DFT results

bare Ru(0001) surface, surface Ru atom (bonded to 9 Ru, and to Mo of the adsorbate; 0.1 Å below the adsorbate-free surface's top heavy atom) beside the adsorbed product of the step MoOCl4 → MoOCl3* + Cl*, adsorbate coverage of 0.99 per nm²
functional: PBEsol ΔSCF on r2SCAN+rVV10 geometries
remark: its lab check passed, but had no case like this; the product may have lower forms
core-level Ru 3d5/2 binding energy (from the Fermi level, calibrated to one measured line): 279.64 eV
core-level Ru 3d5/2 binding-energy shift (relative to the substrate's own line): -0.35 eV